Computed values

[LAK on r2SCAN geometries] amorphous InGaZnO4 (cooled at 3 K/ps), Zn atom (bonded to 4 O; 2.32 Å from the defect) at interstitial H (charge +1; as a hydroxyl; nearest metals Zn at 2.3 Å, Ga at 2.4 Å, In at 2.5 Å, In at 2.8 Å and Zn at 3.0 Å) (remark: such values missed their lab check; a learned potential made the glass; includes a lasting rearrangement of the glass; the sign means little, as η is near 1): ⁶⁷Zn NQCC (C_Q) = 24.1 MHz